First-principles data

With non-spin-polarized r²SCAN+rVV10//rev-vdW-DF2, we obtain for the reaction Mo(N(CH3)2)(NH2)* → Mo(N(CH3)2)* + NH2* on β-Mo2N(001) (remark: the same calculation in rev-vdW-DF2 missed its lab check; these minima needn't be the lowest) a forward energy barrier measured from the nearest reactant-side minimum along the reaction path of 1.071 eV and a reverse Ea from the product-side minimum next to the TS of 0.172 eV.
With non-spin-polarized r²SCAN+rVV10//rev-vdW-DF2, we obtain for the reaction NH* + O* → OH* + N* on tetragonal MoSi2(110) (remark: the same calculation in rev-vdW-DF2 missed its lab check; these minima needn't be the lowest) a forward energy barrier measured from the nearest reactant-side minimum along the reaction path of 0.968 eV and a reverse Ea from the product-side minimum next to the TS of 0.790 eV.
With non-spin-polarized r²SCAN+rVV10//rev-vdW-DF2, we obtain for the reaction Al(C2H5)2F* → Al(C2H5)2* + F* on Ni2Al3(10-11) (remark: the same calculation in rev-vdW-DF2 missed its lab check; these minima needn't be the lowest) a forward energy barrier measured from the nearest reactant-side minimum along the reaction path of 0.385 eV and a reverse Ea from the product-side minimum next to the TS of 0.553 eV.